Computed values

Compound & System & Functional & Remark & Result \\
\hline
OH-terminated amorphous HfO$_{2}$ (6.7 OH nm⁻²) & reaction O-[C4H12NSi]* + HfI4 → O-HfI3* + [C4H12NSi]I at a full inhibitor layer of bis(dimethylamino)dimethylsilane (bound by SiMe2(NMe2)2 + H* → SiC4H12N* + C2H7N; 1.7 per nm²), slab cell with a surface area of 1.19 nm² & r2SCAN+rVV10 & an unconfirmed saddle; one patch of a glass that a learned potential made & Si–I distance between the reacting atoms in the transition state 2.84 Å; Hf–O distance between the reacting atoms in the transition state 1.97 Å; Si–O distance between the reacting atoms in the transition state 2.17 Å; Hf–I distance between the reacting atoms in the transition state 2.86 Å \\
hydroxylated m-ZrO$_{2}$($\bar{1}$11) (4.5 bridging OH/nm²) after adsorption of 6.0 HF/nm² & A = 1.33 nm² per surface cell & r2SCAN+rVV10 & a rebuilt layer, which a real surface needn't reach & average Bader atomic charge before the modification, for lifted surface O bonded to 2 of the added H -1.35 e; mean Bader charge on the modified surface, lifted O bonded to 2 added H -1.22 e; d$_{avg}$ of uncleaved oxygen–zirconium back bonds before the surface is modified (surface O subsequently raised and coordinated by 2 added H) 2.266 Å; average length of the intact O–Zr back bonds after surface modification (lifted surface O bonded to 2 added H) 2.338 Å \\